{"compound": "Mn2Al2Si", "space_group": "P4/nmm", "method": "DFT-r2SCAN", "density [g/cm³]": 4.62, "energy above competing phases [meV/atom]": 27, "cohesive energy [eV/atom]": 3.94, "states at Fermi level [per eV per atom]": 0.39}
{"compound": "CsCuTe4", "space_group": "P21/c", "method": "r2SCAN+rVV10", "calculated band gap [eV]": 0.63}
{"compound": "rhombohedral Cd4RbAs3", "space_group": "No. 166", "method": "r2SCAN+rVV10", "density [g/cm³]": 5.90, "cohesive energy [eV/atom]": 2.25, "states at Fermi level [per eV per atom]": 0.01}
{"compound": "tetragonal OsRu2PaB", "space_group": "No. 123", "method": "DFT-r2SCAN", "formation energy [eV per atom]": -0.56}
{"compound": "trigonal Mo2AlRbO8", "space_group": "No. 164", "method": "DFT-r2SCAN", "magnetic moment [μB per atom]": 0.00}
{"compound": "rhombohedral PbSrO2", "space_group": "No. 166", "method": "DFT-HSE06", "magnetic moment [μB per atom]": 0.00}
{"compound": "tetragonal CoYPH", "space_group": "No. 129", "method": "DFT-r2SCAN", "remark": "the magnetic order is undecided", "magnetic moment [μB per atom]": 0.14}
{"compound": "cubic FeRbO2", "space_group": "No. 227", "method": "r2SCAN+U", "magnetic moment [μB per atom]": 0.00}
{"compound": "rhombohedral Cd2Na3Cl7", "space_group": "No. 166", "method": "vdW-DF3-opt2", "density [g/cm³]": 2.84}
{"compound": "cubic CrO", "space_group": "No. 221", "method": "r2SCAN+U", "volume [Å³ per atom]": 10.5}
{"compound": "orthorhombic FeKBr4", "space_group": "No. 62", "method": "r2SCAN+rVV10", "energy to give off solid Br [eV per Br atom]": 0.79, "mass that the first step gives off as Br [%]": 19.3}
{"compound": "orthorhombic MnBO3", "space_group": "No. 62", "method": "r2SCAN+U", "formation energy [eV per atom]": -2.29}
{"compound": "face-centered cubic Nd", "system": "non-spin-polarized", "observed": "Nd (dhcp, P63/mmc): Young's modulus = 42.3 GPa; Nd (hexagonal, P63/mmc): shear modulus = 16.3 GPa", "method": "DFT-PBE", "shear modulus [GPa]": 20, "Young's modulus [GPa]": 50}
{"compound": "Pt5P2", "space_group": "C2/c", "method": "DFT-PBE", "density [g/cm³]": 15.04, "energy above competing phases [meV/atom]": 174, "cohesive energy [eV/atom]": 5.18, "states at Fermi level [per eV per atom]": 0.48}
{"compound": "tetragonal GeH4", "space_group": "No. 80", "method": "r2SCAN+rVV10", "calculated band gap [eV]": 1.62}
{"compound": "rhombohedral Si2ClF7", "space_group": "No. 160", "method": "r2SCAN+D4", "volume [Å³ per atom]": 18.0}